Simulation summary

A bismuth substitutional on antimony (Bi_Sb) (6-fold site) in potassium vanadium antimonide (KV3Sb5) (space group P6/mmm, hexagonal) (1 in every 15 substituted) was studied in r2SCAN, where its lattice constant a equals 5.480 Å, its lattice constant c equals 9.197 Å, its mean distance from the doped site to its 6 nearest neighbours equals 2.771 Å and its change in volume per atom equals 0.673 %. The (100) facet of rubidium hydrosulfide (RbHS) (space group Cmcm, orthorhombic) (film thickness 12.2 Å) was studied in MS1 (remark: doubtful: it includes the strain energy of another functional's geometry), where its surface energy equals 0.16 J/m2. A zinc substitutional on copper (Zn_Cu) in CuPt2Ti (space group P4/mmm, tetragonal) (1 in every 8 substituted) was studied in PBEsol, where its density of states within about 0.4 eV of the Fermi level equals 0.486 states/eV per atom. SnZrCa2S6(010) (space group P21/c, monoclinic) (film thickness 10.5 Å) was studied in PBE0@PBE, where its electron affinity equals 4.52 eV. Au substituting for Pt (next to 8 Al, 1 Cu, 4 Ni and 1 Pt) in Pt2Ni3CuAl6 (space group Cm) (1 in 6) was studied in PBEsol, where its substitution energy equals 1.48 eV. Ni3Pt3Fe(11-20) (space group R3m, rhombohedral) (film thickness 5.3 Å) was studied in PBEsol, where its work function equals 4.99 eV. Within LDA, SnNi2Nb(110) (space group Fm-3m, cubic) (film thickness 10.8 Å) is found to have a work function of 4.80 eV. ZrHfGe (space group P-62m, hexagonal) was studied in PBEsol, where its volume equals 19.4 Å³/atom.